Within HISS, Ag substituting for Rh (12-fold site) in Rh3Al [P4/mbm] (1 in 24) is found to have an electronic DOS in a window of about ±0.4 eV centered on the Fermi energy of 0.457 states/eV per atom.